DFT results

| Crystal | Case | Functional | Remark | Result |
|---|---|---|---|---|
| (100) silicon with a 2×1 dimer reconstruction and every dimer atom singly F-terminated | etch step (*Si)2CF2 → the surface without it + CF2(g) (CF2 leaving; once the site has reacted with 1 F2; C in place of the reacting Si atom), 1.18 nm² supercell | r²SCAN+rVV10 | - | change in perpendicular dipole moment per cell from the starting surface to the end of the step (positive towards the vacuum, any evolved gas removed) 0.09 e Å |
| H-terminated Si₀.₅Ge₀.₅(100)-(2×1) with one H per dimer atom | etch step (*Ge)2(*SiH)Ge• + NF3(g) → (*Ge)2(*SiH)GeF + NF2(g) (the dangling bond taking F from NF3), 1.22 nm² supercell | r²SCAN+rVV10 | one random arrangement of the alloy | μ⊥(TS) − μ⊥(initial surface) per cell, positive toward the vacuum -0.02 e Å; Hirshfeld charge of the reacting Ge in the TS 0.05 e; Hirshfeld charge of the reacting N in the TS 0.20 e; Hirshfeld charge of the reacting F in the TS -0.14 e; change in perpendicular dipole moment per cell from the starting surface to the end of the step (positive towards the vacuum, any evolved gas removed) -0.21 e Å |